Computed values

1. elementary step NH3* → NH2* + H* on PF3-covered Rh(111) with 3.0 preadsorbed PF3 per nm², cell cross-section 1.01 nm^2: harmonic transition-state theory on RPBE//rev-vdW-DF2 (remark: any barrier to entering the layer is left out) log10(reaction probability per collision from the gas) at 300 °C, site blocking by the layer ignored -10.4
2. reaction Ru(dmpd)2* → Ru(CH3C(CH2)CHC(CH2)CH2)(dmpd)* + H* on Ru(10-15) precovered with 11.8 H per nm², 1.69 nm² cell, dmpd: 2,4-dimethylpentadienyl: harmonic transition-state theory on optB88-vdW//rev-vdW-DF2 (remark: the same calculation in rev-vdW-DF2 missed its lab check on clean surfaces' barriers; may be too fast, as any rise to the separated fragments isn't counted) log10(reaction probability per collision from the gas) at 300 °C, site blocking by the layer ignored 0.0
3. reaction Mo(CH2CHCH2)Cp(CO)2* → Mo(CH2CCH2)Cp(CO)2* + H* on Mo(321) precovered with 6.6 CO per nm², cell cross-section 1.67 nm^2: harmonic transition-state theory on optB88-vdW//rev-vdW-DF2 (remark: the same calculation in rev-vdW-DF2 missed its lab check on clean surfaces' barriers; the barrier may be far too high, as the path may not begin at the reactant's lowest pose; any barrier to entering the layer is left out; may be too fast, as any rise to the separated fragments isn't counted) log10(reaction probability per collision from the gas) at 300 °C, site blocking by the layer ignored 0.0
4. the reaction SiH3N(CH3)2* → SiH2N(CH3)2* + H* on Co/Si-terminated CoSi(100) precovered with 2.6 acac per nm², 1.56 nm² cell, acac: acetylacetonate: harmonic transition-state theory on r2SCAN+rVV10//rev-vdW-DF2 (remark: the same calculation in rev-vdW-DF2 missed its lab check on clean surfaces' barriers; the energy of spin polarization is rev-vdW-DF2's; any barrier to entering the layer is left out; the slab's lower magnetic state isn't used; may be too fast, as any rise to the separated fragments isn't counted) log10(reaction probability per collision from the gas) at 300 °C, site blocking by the layer ignored -2.3
5. IrH(PF3)4* → IrH(PF3)3* + PF3* on NH-precovered Ir(111) (5.6 NH/nm²), cell cross-section 1.61 nm^2: harmonic transition-state theory on RPBE//rev-vdW-DF2 (remark: the layer has a lower arrangement that the search missed; the barrier may be too high, as the path starts above the reactants' lowest state; the layer rearranges into a higher form than its reference, and a lower one may exist; the search may have missed a lower arrangement of the layer; a lower path, on which other bonds change too, may exist; only an estimate, as no saddle converged; may be too fast, as any rise to the separated fragments isn't counted) log10(reaction probability per collision from the gas) at 300 °C, site blocking by the layer ignored -27.0
6. reaction Ru(acac)3* → Ru(acac)2* + acac* on Al-terminated RuAl(100) precovered with 1.9 CH3CH(CH2)CH3 per nm², 1.61 nm² cell, acac: acetylacetonate: harmonic transition-state theory on r2SCAN+rVV10//rev-vdW-DF2 (remark: the same calculation in rev-vdW-DF2 missed its lab check on clean surfaces' barriers; a lower path may have been missed; any barrier to entering the layer is left out; no saddle, and the path may rise further; may be too fast, as any rise to the separated fragments isn't counted) log10(reaction probability per collision from the gas) at 300 °C, site blocking by the layer ignored 0.0
7. SiHCl3(ads) → SiCl3(ads) + H(ads) on MoSi2(112) (tetragonal, Si termination, Mo precoverage 19.4 nm⁻²), cell cross-section 1.24 nm^2: harmonic transition-state theory on optB88-vdW//rev-vdW-DF2 (remark: the same calculation in rev-vdW-DF2 missed its lab check on clean surfaces' barriers; the path may rise further; only an estimate, as no saddle converged; may be too fast, as any rise to the separated fragments isn't counted; further bonds break past the saddle) log₁₀ of the surface reaction probability per collision from the gas phase at 300 °C 0.0
8. the reaction SiHCl3* → SiCl3* + H* on Si-terminated NbSi2(10-12) precovered with 6.5 Br per nm², 1.53 nm² cell: harmonic transition-state theory on rev-vdW-DF2 (remark: this method missed its lab check on clean surfaces' barriers; the barrier may be too high, as the path starts above the reactants' lowest state; the surface itself rearranges; the layer rearranges into a higher form than its reference, and a lower one may exist; may be too fast, as any rise to the separated fragments isn't counted) log10(reaction probability per collision from the gas) at 300 °C, site blocking by the layer ignored -13.0
9. elementary step Si3H8* → SiH3SiH2SiH2* + H* on CoSi2(111) (Si termination) with CH2CHCH2 pre-adsorbed at 6.3 per nm², cell cross-section 1.12 nm^2: harmonic transition-state theory on RPBE//rev-vdW-DF2 (remark: the barrier may be too high, as the path starts above the reactants' lowest state; the surface itself rearranges; the layer rearranges into a higher form than its reference, and a lower one may exist; the search may have missed a lower arrangement of the layer; a lower path may have been missed; only an estimate, as no saddle converged) log10(reaction probability per collision from the gas) at 300 °C, site blocking by the layer ignored -27.0
10. reaction EtCpH* → (EtCp)* + H* on Ni/Si-terminated NiSi(111) precovered with 1.9 (EtCp) per nm², 1.54 nm² cell, EtCpH: 1-ethylcyclopentadiene: harmonic transition-state theory on r2SCAN+rVV10//rev-vdW-DF2 (remark: the same calculation in rev-vdW-DF2 missed its lab check on clean surfaces' barriers; any barrier to entering the layer is left out) log10(reaction probability per collision from the gas) at 300 °C, site blocking by the layer ignored 0.0
11. cleavage of adsorbed Ni(CH2CHCH2)2 to adsorbed Ni(CH2CHCH2)(CH2CCH2) plus adsorbed H on Ni-terminated δ-Ni2Si(100) (b < a < c) precovered to 22.9 Ni per nm², cell cross-section 1.05 nm^2: harmonic transition-state theory on r2SCAN+rVV10//rev-vdW-DF2 (remark: the same calculation in rev-vdW-DF2 missed its lab check on clean surfaces' barriers; may include the slab's own magnetism; the program warned about an electronic state; only an estimate, as no saddle converged; may be too fast, as any rise to the separated fragments isn't counted) log₁₀ of the surface reaction probability per collision from the gas phase at 300 °C 0.0